{"compound": "single Na atom adsorbed on suspended single-layer black phosphorus", "method": "DFT-HSE06", "remark": "such sites, shapes and spins missed their lab check", "net spin moment (charge +1) [μB]": 0.0, "distance from the Na atom to its nearest neighbour, P (charge +1) [Å]": 2.86, "height of the Na atom above the sheet's outer atomic plane (charge +1) [Å]": 2.08, "Bader charge of the Na atom (charge +1) [e]": 0.89, "net spin moment (charge 0) [μB]": 1, "distance from the Na atom to its nearest neighbour, P (charge 0) [Å]": 2.85}
{"compound": "N vacancy near the interface of Si3N4 on polar Al0.25Ga0.75N surfaces", "system": "3.4 Å into the amorphous Si3N4 from interface 1, the metal face, (0001), of Al0.25Ga0.75N against Si3N4, at a site bonded to 3 Si", "method": "DFT-HSE06", "remark": "one site in one model", "net spin moment (charge state -1) [μB]": 0.00, "shortest distance across the vacancy, Si-Si (charge state -1) [Å]": 2.32}
{"compound": "O vacancy with added NH near the a-HfO2/a-In2O3 interface", "system": "0.0 Å into the amorphous HfO2 from interface 1", "method": "DFT-HSE06", "remark": "one site in one model; the passivant doesn't stay bonded at the defect; its depth differs with its charge", "net spin moment (charge state +2) [μB]": 0.00}
{"compound": "an O vacancy with added N near the interface of amorphous Al2O3 on amorphous InGaZnO4", "system": "1.4 Å into the amorphous Al2O3 from interface 2", "method": "DFT-HSE06", "remark": "one site in one model", "net spin moment (charge state 0) [μB]": 1, "length of the N atom's shortest bond, to Al (charge state 0) [Å]": 1.851, "intrinsic atomic orbital (IAO) charge of the N atom (charge state 0) [e]": -0.77, "largest Hirshfeld spin of one atom, on N (charge state 0) [μB]": 0.75}
{"compound": "an N vacancy near the interface of SiO2 on Si3N4", "system": "4.6 Å into the amorphous Si3N4 from interface 1, at a site bonded to 3 Si", "method": "DFT-HSE06", "remark": "one site in one model", "net spin moment (charge state -3) [μB]": 0.00, "shortest distance across the vacancy, Si-Si (charge state -3) [Å]": 2.17}
{"compound": "interstitial H near the interface of Al2O3 on Si(001)", "system": "6.4 Å into the amorphous Al2O3 from interface 2, the lower (001) face of Si against Al2O3, bonded to 1 O at charge +1, bonded to 2 Al at charge -1", "method": "DFT-HSE06", "remark": "one site in one model", "net spin moment (charge state +1) [μB]": 0.00, "length of the H atom's shortest bond, to O (charge state +1) [Å]": 0.971, "intrinsic atomic orbital (IAO) charge of the H atom (charge state +1) [e]": 0.39}
{"compound": "Zn substitutional at the Mo site of freestanding single-layer 2H-MoTe2", "method": "DFT-HSE06", "remark": "the spin is unsure; such sites, shapes and spins missed their lab check", "net spin moment (charge 0) [μB]": 4}
{"compound": "Zr substitutional at the W site of freestanding single-layer 2H-WSe2", "method": "DFT-HSE06", "remark": "the spin is unsure; such sites, shapes and spins missed their lab check", "net spin moment (charge +1) [μB]": 3, "net spin moment (charge 0) [μB]": 2}
{"compound": "near-interface O vacancy with 2 N substituted for 2 O beside it, for amorphous HfO2 on amorphous InGaZn4O7", "system": "0.2 Å into the amorphous HfO2 from interface 1", "method": "DFT-HSE06", "remark": "one site in one model; the defect moves or rebonds away from this site", "net spin moment (charge state +1) [μB]": 1, "largest Hirshfeld spin of one atom, on N (charge state +1) [μB]": 0.70}
{"compound": "near-interface Si vacancy in HfO2/Si(001)", "system": "0.3 Å into the Si from interface 1, the upper (001) face of Si against HfO2, at a site bonded to 2 O + 2 Si", "method": "DFT-HSE06", "remark": "one site in one model", "net spin moment (charge state -1) [μB]": 1, "shortest distance across the vacancy, O-Si (charge state -1) [Å]": 1.66, "largest Hirshfeld spin of one atom, on Si (charge state -1) [μB]": 0.52}
{"compound": "missing O atom with N added, near the boundary of amorphous Al2O3 on amorphous InGaZn4O7", "system": "0.7 Å into the amorphous Al2O3 from interface 1", "method": "DFT-HSE06", "remark": "one site in one model", "net spin moment (charge state 0) [μB]": 1, "length of the N atom's shortest bond, to Al (charge state 0) [Å]": 1.867, "intrinsic atomic orbital (IAO) charge of the N atom (charge state 0) [e]": -0.88, "largest Hirshfeld spin of one atom, on N (charge state 0) [μB]": 0.76}
{"compound": "trivalent silicon defect bonded to three Si atoms near the interface of HfO2/SiO2 on Si(001)", "system": "0.7 Å into the Si from interface 4, the lower (001) face of Si against SiO2", "method": "DFT-HSE06", "remark": "one site in one model", "net spin moment (charge state +1) [μB]": 0.00, "length of the Si atom's shortest bond, to Si (charge state +1) [Å]": 2.281, "intrinsic atomic orbital (IAO) charge of the Si atom (charge state +1) [e]": 0.21}